Calculated properties

We ran PBEsol on Ni substituting for P in wurtzite-derived Zn₂PN₃ (12.5% Ni) and found that its total spin magnetic moment of the cell is 1 μB and its highest spin moment of any atom is 0.480 μB.

We ran GAM on a film with its surfaces parallel to the (110) planes of ZrTaRu (about 11 Å thick, with Rh for the outermost Ru) and found that its density of electronic states g(E) within roughly 0.2 eV on either side of the Fermi level is 0.868 states/eV per atom.

We ran PET-OMAD-S (machine-learned potential) on Al substituting for Zn (site 2 of 3) in Ca₆Zn₅Ga (No. 12) (1 in 15) and found that its substitution energy is 0.0 eV.

We ran r2SCAN on Mg3Y (Pm-3m) and found that its lattice parameter a is 4.660 Å.

When TeSeF (P-1) is calculated with SevenNet-0+D3(BJ) (machine-learned potential) (remark: doubtful: it relaxed to a cell whose proportions differ from the given one's by over 8%), the lowest zone-center optical phonon frequency (negative if imaginary) is 19.17 cm⁻¹.

When a neutral missing Fe atom (14-fold site) in Fe₆BSi₂ (No. 157) (27-atom cell) is calculated with r2SCAN+rVV10, the density of electronic states g(E) within roughly 0.4 eV on either side of the Fermi level is 0.456 states/eV per atom, the spin polarization around the Fermi energy is -54.48 %, the total spin magnetic moment of the cell is 37.87 μB and the highest spin moment of any atom is 2.515 μB.

We ran PET-MAD-S 1.6 (machine-learned potential) on Sc₄SbTeS₂ (No. 10) and found that its E_f is -1.6 eV/atom.

When a neutral missing In atom in Rh₂NiInB (No. 123) (30-atom cell, from the pure elements) is calculated with PBEsol, the defect formation enthalpy ΔH_f is 4.0 eV.

When a (100)-oriented Z-phase TaCrN surface (7.5 Å film) is calculated with PBEsol, the calculated E_g is 0.0 eV.

We ran PBEsol on a (101̄0)-oriented hexagonal cobalt(II) sulfide surface (11.4 Å film) and found that its density of electronic states g(E) within roughly 0.2 eV on either side of the Fermi level is 0.807 states/eV per atom.

When a neutral Hg antisite on the S site in Cd₂HgSTe₂ (No. 119) (30-atom cell) is calculated with HSE06, the calculated largest spacing between adjacent energy levels near the Fermi level is 0.637 eV, the calculated occupied-unoccupied gap is 0.196 eV, the total spin magnetic moment of the cell is 2 μB and the highest spin moment of any atom is 0.177 μB.

We ran BLYP on Si substituting for N (next to 3 Ga and 1 In) in InGa₃N₂As₂ (No. 160) (1 in 8) (remark: doubtful: it includes the strain energy of another functional's geometry) and found that its substitution energy is -0.4 eV.

When a neutral missing Hf atom (site 1 of 2) in Hf₂Zr₂MoC₅ (No. 160) (30-atom cell, from the pure elements) is calculated with OFR2 (remark: doubtful: it includes the strain energy of another functional's geometry), the defect formation enthalpy ΔH_f is 9.3 eV.

When Y substituting for Ca in BaCaMn₂O₅ (No. 123) (1 in 4) is calculated with r2SCAN (remark: not the ground state), the lattice parameter a is 3.883 Å, the unit cell dimension c is 7.551 Å, the mean dopant-site bond length (CN = 8) is 2.392 Å and the relative change in mean atomic volume is 0.840 %.

When a film with its surfaces parallel to the (010) planes of KLi₂Sb (about 14 Å thick (on the ordered crystal's own axes), with In for the outermost Li) is calculated with HSE06, the calculated E_g is 1.0 eV.

When Fe substituting for Cu in ZrCuGa (No. 62) (1 in 8) is calculated with SevenNet-0 (machine-learned potential), the substitution energy is 0.1 eV.

When a (112̄0)-oriented LaTaSi₃ surface (No. 194) (9.3 Å film) is calculated with r2SCAN+SOC, the density of electronic states g(E) within roughly 0.2 eV on either side of the Fermi level is 0.648 states/eV per atom.

We ran PBE0 on a neutral In antisite on the Ga site (site 1 of 3) in InGaAsSb (No. 8) (36-atom cell) (remark: doubtful) and found that its calculated largest spacing between adjacent energy levels near the Fermi level is 0.519 eV and its calculated occupied-unoccupied gap is 0.519 eV.

We ran MS-PBEl on Sb substituting for Te (site 1 of 2) in Zr3SSe3Te2 (P3m1) (1 in 8) (remark: doubtful: it includes the strain energy of another functional's geometry) and found that its substitution energy is 1.4 eV.

When a (110)-oriented V₃Al surface (No. 225) (8.5 Å film) is calculated with r2SCAN, the work function φ is 4.7 eV.

When Ag substituting for Pt in CrPtPd₆ (No. 123) (1 in 4) is calculated with r2SCAN, the density of electronic states g(E) within roughly 0.4 eV on either side of the Fermi level is 1.224 states/eV per atom, the spin polarization around the Fermi energy is 38.36 % and the highest spin moment of any atom is 3.444 μB.

We ran r2SCAN+D4 on Cu substituting for Ag in trigonal silver fulminate (AgNCO) (R-3) (1 in 6) and found that its calculated largest spacing between adjacent energy levels near the Fermi level is 2.963 eV and its calculated occupied-unoccupied gap is 2.963 eV.

When Rh₄NiPt₃Ge₄ (No. 215) is calculated with HSE06, the E_f is -0.6 eV/atom.

We ran r2SCAN on a (112̄0)-oriented SrMgZn₂Ge₂ surface (No. 164) (4.3 Å film) and found that its work function φ is 3.9 eV.

We ran r2SCAN on Ta substituting for Y in YIr₂ (No. 194) (8.33% Ta) and found that its density of electronic states g(E) within roughly 0.4 eV on either side of the Fermi level is 0.626 states/eV per atom.

When Zr₃NbC₂N₂ (No. 187) is calculated with PBEsol, the bulk modulus K is 265 GPa.

We ran PBEsol on Hg₂GePbP₄ (No. 82) and found that its E_f is 0.1 eV/atom.

When the (10-10) surface of IrCo (P-3m1) (9.2 Å film) is calculated with HSE06 (remark: doubtful), the work function φ is 5.0 eV.

We ran HSE06 on Br substituting for S in a sheet of YSI (1 in 12) (remark: doubtful: it includes the strain energy of another functional's geometry) and found that its substitution energy is 1.9 eV.

When a (110)-oriented SrTl surface (No. 221) (17.0 Å film) is calculated with PBEsol, the density of electronic states g(E) within roughly 0.2 eV on either side of the Fermi level is 0.702 states/eV per atom.

When Ca₄In₂Ga₂PN₃ (No. 107) is calculated with MACE-MPA-0 (machine-learned potential), the S-wave velocity of the polycrystalline material is 2.476 km/s and the θ_D^el is 306.5 K.

We ran HSE06 on CsKMg₂As₂ (No. 99) and found that its effective mass of electrons is 0.17 m₀.